| Crystal | Symmetry | System | Theory | Remark | Effective carrier density derived from the magnitude of the averaged Hall coefficient at 295 K [×10²² cm⁻³] | Hall mobility at 295 K divided by the mean free path in nm [cm² V⁻¹ s⁻¹] |
|---|---|---|---|---|---|---|
| Be17 Zr2 | R-3m | geometry optimized at the r²SCAN level | r²SCAN + spin-orbit coupling + Boltzmann transport with a constant mean free path | the same calculation in r2SCAN missed its lab check | 5.63 | 0.605 |
| pyrite-type RhSe2 | Pa-3 | geometry optimized at the r²SCAN level | r²SCAN + spin-orbit coupling + Boltzmann transport with a constant mean free path | the same calculation in r2SCAN missed its lab check | 2.78 | 1.83 |
| Ge1 P3 | R-3m | geometry optimized at the r²SCAN level | r²SCAN + spin-orbit coupling + Boltzmann transport with a constant mean free path | the same calculation in r2SCAN missed its lab check | 2.81 | 1.01 |
| famatinite-type Cu3AsSe4 | - | geometry optimized at the r²SCAN level | PBEsol + Boltzmann transport with a constant mean free path | the same calculation in r2SCAN missed its lab check | 1.10 | 1.47 |
| In1 Pt1 Sr1 | Pnma | structure optimized with r2SCAN, axes chosen so that c > a > b | r²SCAN + spin-orbit coupling + Boltzmann transport with a constant mean free path | the same calculation in r2SCAN missed its lab check; so anisotropic that a polycrystal's value can lie far from the mean | 6.03 | 0.502 |
| h-HfRuP | - | geometry optimized at the r²SCAN level | r²SCAN + Boltzmann transport with a constant mean free path | this method missed its lab check; so anisotropic that a polycrystal's value can lie far from the mean | 0.823 | 4.75 |
| La1 Pd1 Sb1 | P63/mmc | geometry optimized at the r²SCAN level | r²SCAN + Boltzmann transport with a constant mean free path | this method missed its lab check; without dispersion, so weakly bound layers or chains may lie too far apart; its Fermi surface is small, so slight doping could change this greatly; the bands' parts of the mean Hall coefficient nearly cancel, so unequal scattering could change even its sign; so anisotropic that a polycrystal's value can lie far from the mean | 0.493 | 0.843 |
| Lu2 Ni12 P7 | P-6 | geometry optimized at the r²SCAN level | HSE06 + Boltzmann transport with a constant mean free path | the same calculation in r2SCAN missed its lab check; so anisotropic that a polycrystal's value can lie far from the mean | 1.78 | 1.36 |
| Cu1 Hf4 P1 | P4/mcc | geometry optimized at the r²SCAN level | LAK + Boltzmann transport with a constant mean free path | the same calculation in r2SCAN missed its lab check | 2.49 | 1.58 |
| Bi8 I3 Pt5 | C2/m | r2SCAN-relaxed structure, b < c < a | LAK + Boltzmann transport with a constant mean free path | the same calculation in r2SCAN missed its lab check; without dispersion, so weakly bound layers or chains may lie too far apart; so anisotropic that a polycrystal's value can lie far from the mean | 0.269 | 4.44 |
| α-ZrSi | - | r2SCAN-relaxed structure, b < c < a | LAK + Boltzmann transport with a constant mean free path | the same calculation in r2SCAN missed its lab check | 0.659 | 3.01 |
| Ba1 Pd1 Sb2 | Cmcm | r2SCAN-relaxed structure, a < c < b | PBEsol + Boltzmann transport with a constant mean free path | the same calculation in r2SCAN missed its lab check; without dispersion, so weakly bound layers or chains may lie too far apart; so anisotropic that a polycrystal's value can lie far from the mean | 1.05 | 2.06 |
| Os2Al3 | I4/mmm | r2SCAN structure | LAK + Boltzmann transport with a constant mean free path | the same calculation in r2SCAN missed its lab check; so anisotropic that a polycrystal's value can lie far from the mean | 2.03 | 1.92 |
| LuPtSi | Pnma | r2SCAN structure, axes b < a < c | r²SCAN + Boltzmann transport with a constant mean free path | this method missed its lab check; so anisotropic that a polycrystal's value can lie far from the mean | 2.43 | 1.52 |
| Nb1 P1 V1 | Pnma | structure optimized with r2SCAN, axes chosen so that c > a > b | r²SCAN + spin-orbit coupling + Boltzmann transport with a constant mean free path | the same calculation in r2SCAN missed its lab check | 3.80 | 1.40 |
| B6 Ni12 Sr1 | R-3m | geometry optimized at the r²SCAN level | HSE06 + Boltzmann transport with a constant mean free path | the same calculation in r2SCAN missed its lab check | 3.23 | 1.26 |
| Ge1 Li2 Zn1 | P63/mmc | geometry optimized at the r²SCAN level | r²SCAN + spin-orbit coupling + Boltzmann transport with a constant mean free path | the same calculation in r2SCAN missed its lab check; so anisotropic that a polycrystal's value can lie far from the mean | 0.884 | 1.37 |
| cubic perovskite SrNbO3 | Pm-3m | r2SCAN structure | LAK + Boltzmann transport with a constant mean free path | the same calculation in r2SCAN missed its lab check | 2.02 | 2.09 |
| Ba1 Cu2 Ga1 | R-3m | geometry optimized at the r²SCAN level | r²SCAN + Boltzmann transport with a constant mean free path | this method missed its lab check; so anisotropic that a polycrystal's value can lie far from the mean | 3.91 | 1.11 |
| La1 Ni2 Sn2 | P4/nmm | geometry optimized at the r²SCAN level | HSE06 + Boltzmann transport with a constant mean free path | the same calculation in r2SCAN missed its lab check | 5.85 | 0.801 |
| Ca1 Pb1 Pd1 | Pnma | structure optimized with r2SCAN, axes chosen so that c > a > b | HSE06 + Boltzmann transport with a constant mean free path | the same calculation in r2SCAN missed its lab check | 2.56 | 1.18 |
| W5Si3 | I4/mcm | r2SCAN structure | r²SCAN + Boltzmann transport with a constant mean free path | this method missed its lab check | 1.86 | 2.13 |
| Al2 B1 La1 Ru2 | P4/mmm | geometry optimized at the r²SCAN level | PBEsol + Boltzmann transport with a constant mean free path | the same calculation in r2SCAN missed its lab check | 1.02 | 2.57 |
| Ba3 Ge16 Rh4 | I4/mmm | geometry optimized at the r²SCAN level | r²SCAN + Boltzmann transport with a constant mean free path | this method missed its lab check; the bands' parts of the mean Hall coefficient nearly cancel, so unequal scattering could change even its sign | 5.42 | 0.525 |